Calculated properties

Task: estimate the HSE06 hybrid DFT result for monoclinic Li$_{5}$SbO$_{5}$ (C2/m, #12).
Answer: average distance from Li to its 4 nearest neighbors 2.025 angstrom

Q: What does DFT (PBEsol) give for monoclinic Cs$_{4}$Li$_{3}$AgTi$_{2}$Te$_{8}$ (C2, #5)?
A: The average distance from Li to its 4 nearest neighbors is 2.762 angstrom and the average distance from Ag to its 4 nearest neighbors is 2.780 angstrom.

Q: What does DFT (PBEsol) give for monoclinic ordered Na$_{0.75}$Li$_{0.25}$CN (Pm, #6)?
A: The average distance from Li to its 4 nearest neighbors is 2.170 angstrom and the average distance from Na to its 4 nearest neighbors is 2.438 angstrom.

Task: estimate the DFT (PBEsol) result for triclinic Li$_{5}$CuSb$_{2}$S$_{8}$ (P1, #1).
Answer: average distance from Li to its 4 nearest neighbors 2.426 angstrom

Task: estimate the DFT (PBEsol) result for triclinic MgLiCuSiSTe$_{3}$ (P1, #1).
Answer: average distance from Li to its 4 nearest neighbors 2.624 angstrom

Q: What does r2SCAN meta-GGA give for monoclinic NaLi$_{3}$PtO$_{4}$ (Cm, #8)?
A: The average distance from Li to its 4 nearest neighbors is 2.009 angstrom and the average distance from Na to its 4 nearest neighbors is 2.200 angstrom.

Task: estimate the DFT (PBEsol) result for triclinic LiCuHPS$_{4}$ (P1, #1).
Answer: average distance from Li to its 4 nearest neighbors 2.405 angstrom

Q: What does DFT (PBEsol) give for orthorhombic ordered KNa$_{0.5}$Li$_{1.5}$NiO$_{2}$ (C222, #21)?
A: The average distance from Li to its 4 nearest neighbors is 2.134 angstrom.

Q: What does DFT (PBEsol) give for monoclinic NaLiCaBr$_{4}$ (Cm, #8)?
A: The average distance from Li to its 4 nearest neighbors is 2.661 angstrom and the average distance from Na to its 4 nearest neighbors is 2.833 angstrom.